Computed values

* BaIrPtO6 (P312, no. 149), neutral vacancy on the O sublattice (V_O), 27-site supercell, all Δμ = 0 relative to the elemental phases: r2SCAN formation energy 2.5 eV
* NbPdCu4 (F-43m, no. 216), neutral Cu antisite on the Nb site (Cu_Nb), 24-site supercell, all Δμ = 0 relative to the elemental phases: OFR2 (remark: doubtful: it includes the strain energy of another functional's geometry) formation energy 0.8 eV
* Sr2Mg6Sn3 (P31m, no. 157), neutral Sn antisite on the Sr site (Sn_Sr), 33-site supercell, all Δμ = 0 relative to the elemental phases: HSE06 (remark: doubtful: it includes the strain energy of another functional's geometry) formation energy 2.6 eV
* In3Ga2P2Sb3 (C2, no. 5), neutral P antisite on the Sb site (P_Sb) (site 1 of 2), 30-site supercell, all Δμ = 0 relative to the elemental phases: r2SCAN formation energy -0.2 eV
* ScZnGaAl (Pmmm, no. 47), neutral Al antisite on the Ga site (Al_Ga), 32-site supercell, all Δμ = 0 relative to the elemental phases: SG4 formation energy 0.2 eV
* FePtPd2Ni12 (Pmm2, no. 25), neutral Pt antisite on the Ni site (Pt_Ni) (site 4 of 8), 32-site supercell, all Δμ = 0 relative to the elemental phases: r²SCAN+rVV10 (remark: doubtful: it includes the strain energy of another functional's geometry) formation energy -0.3 eV
* Ta7Mo (R-3m, no. 166), neutral Ta antisite on the Mo site (Ta_Mo), supercell of 32 atoms, under molybdenum-rich conditions: r2SCAN formation energy 0.4 eV
* RhSn4 (C2/m), neutral Rh-on-Sn antisite, 30-atom cell, Rh-rich: PBEsol (remark: doubtful: the cell, or its vacuum, may be too small for this result) formation energy 0.5 eV